DFT results

## Na6Be2O5 (P4_2/mnm)
r²SCAN results
Be-site V_zz: 1.25 ×10²¹ V/m²
η of the EFG at Be: 0.28
magnitude of the Be quadrupole coupling constant: 1.59 MHz
highest-frequency Be NQR line: 0.807 MHz

## C22H12N2O2S (P-1)
r²SCAN+rVV10 results
shortest C–H bond length: 1.08 Å
shortest C–N bond length: 1.30 Å
smallest carbon–carbon separation d_min: 1.37 Å
shortest O–S bond length: 1.44 Å

## Ni6ZnIn (P4/mmm)
r²SCAN results
occupation n_3d per Ni atom: 8.9
barycentre of the filled part of the Ni 3d band referenced to the Fermi energy: -1.81 eV
occupation n_3d per Zn atom: 10
barycentre of the filled part of the Zn 3d band referenced to the Fermi energy: -7.17 eV
occupation n_5s per In atom: 1.3
barycentre of the filled part of the In 5s band referenced to the Fermi energy: -6.93 eV

## NaNiAlF6 (P4_2nm)
r²SCAN+U results
occupation n_3d per Ni atom: 8.1
DOS-weighted average of E − E_VBM over occupied Ni 3d states: -1.41 eV
occupation n_3p per Al atom: 0.5
DOS-weighted average of E − E_VBM over occupied Al 3p states: -3.89 eV
occupation n_2p per F atom: 5.7
DOS-weighted average of E − E_VBM over occupied F 2p states: -2.59 eV

## Sr2Ni3CuAs4 (P-4m2)
r²SCAN results
magnitude of the Cu quadrupole coupling constant: 3.31 MHz
highest-frequency Cu NQR line: 1.65 MHz

## nesquehonite (MgCO3·3H2O)
r²SCAN+rVV10 shifted to the HSE06 gap results
refractive index n_a at 589 nm: 1.44
refractive index n_b at 589 nm: 1.52
RI (λ = 589 nm, ⊥ ab plane): 1.55
experimental value: refractive index 1.501 (nesquehonite, at 589 nm, single value)

## TiMnAs (Pnma)
r²SCAN results
plasma frequency: 1.84 eV
RMS Fermi velocity: 2.73 ×10⁵ m/s
product of resistivity and mean free path: 41.8 ×10⁻¹⁶ Ω m²
minimum plasma frequency: 1.68 eV
highest plasma frequency ω_p in any direction: 1.95 eV
resistivity scaling figure of merit ρλ for the best axis: 36.2 ×10⁻¹⁶ Ω m²

## CaV4O4(PO4)4 (P-1)
r²SCAN+U results
300 K effective density of valence-band states N_V: 6.4e+19 cm⁻³
VB1–VB2 splitting in the spin channel of the VBM: 0.28 eV
E_VBM − E_VBM(opposite spin): 1.42 eV

## CaMg2Bi2 (P-3m1)
r²SCAN+rVV10 results
occupation n_6s per Bi atom: 1.8
DOS-weighted average of E − E_VBM over occupied Bi 6s states: -10.75 eV
occupation n_6p per Bi atom: 4.9
DOS-weighted average of E − E_VBM over occupied Bi 6p states: -2.17 eV

## SrCuZn2F8 (Cmmm)
r²SCAN results
μ_0M_s: 0.073 T

## La12MgAl3 (P4/mmm)
r²SCAN results
formation energy: -0.17 eV per atom

## C14H15IO4S (P-1)
r²SCAN+rVV10 shifted to the HSE06 gap results
threshold energy for direct absorption of 1 per micrometer: 4.48 eV
computed absorption threshold measured from the band-gap energy: 0.11 eV
threshold energy for direct absorption of 10 per micrometer: 4.51 eV
absorption coefficient at 589 nm from direct transitions: 0.00 per μm
ideal solar conversion efficiency of a 0.5 micron thick PV cell without phonon-assisted absorption: 0.0 %

## Ni2RhPtSi2 (P4mm)
r²SCAN results
formation energy: -0.70 eV per atom

## ScHf5N5 (C2/m)
r²SCAN results
remark: metallic, and in good metals electrons carry most of the heat
electronic thermal conductivity from the Wiedemann–Franz law at room temperature: 21 W/m·K
ratio of bulk modulus to shear modulus: 1.68
longitudinal wave speed c_L: 5.96 km s⁻¹
transverse speed of sound: 3.43 km s⁻¹
mean sound speed: 3.81 km s⁻¹
Debye temperature θ_D: 488 K
minimum phonon thermal conductivity: 1.3 W/m·K

## CaAu2 (P6_3/mmc)
r²SCAN results
average Bader volume of Ca: 13.7 Å³
average Bader volume of Au: 27.0 Å³

## Ca3Au2Ga9 (Immm)
r²SCAN results
mean atoms-in-molecules (AIM) charge on Ca: 1.36 e
mean atoms-in-molecules (AIM) charge on Au: -0.98 e
mean atoms-in-molecules (AIM) charge on Ga: -0.24 e

## Li2NiMnTi2O8 (C2/m)
r²SCAN+U results
electron effective mass m*: 2.00 m_e

## Ca3ScTa3N8 (R-3m)
r²SCAN results
C11: 423 GPa
C12: 87.7 GPa
C13: 68.4 GPa
C33: 325 GPa
C44: 95.3 GPa
C14: -10.5 GPa

## La3Zr (I4/mmm)
r²SCAN results
D(E_F): 1.36 per eV per atom

## La3AuAl3Sn2 (P-62m)
r²SCAN results
occupation n_5d per La atom: 2.3
barycentre of the filled part of the La 5d band referenced to the Fermi energy: -2.27 eV
occupation n_4f per La atom: 0.2
barycentre of the filled part of the La 4f band referenced to the Fermi energy: -1.71 eV
occupation n_5d per Au atom: 9.5
barycentre of the filled part of the Au 5d band referenced to the Fermi energy: -5.55 eV

## CaRh2Zn2B (P4/mmm)
r²SCAN results
ρλ figure of merit along the worst transport axis: 16.6 ×10⁻¹⁶ Ω m²

## Ba4Rh3NbO12 (R-3m)
r²SCAN results
C11: 230 GPa
C12: 82.0 GPa
C13: 90.1 GPa
C33: 270 GPa
C44: 43.8 GPa
C14: 1.3 GPa

## La6Ru2Zn (C2/m), Mössbauer signal from 99Ru nuclei
r²SCAN results
isomer shift (IS) at the Ru site relative to Ru metal: 0.15 mm/s
quadrupole coupling eQV_zz at the Ru site: 0.97 mm/s
Ru-site V_zz: 12.5 ×10²¹ V/m²
η of the EFG at Ru: 0.21

## MnAsO4 (Pnma)
r²SCAN+U shifted to the HSE06 gap results
long-wavelength refractive index: 1.94
high-frequency dielectric constant: 3.75
RI at 589 nm: 2.01
Δn (long-wavelength limit): 0.104
refractive-index anisotropy at 589 nm: 0.124
constringence: 12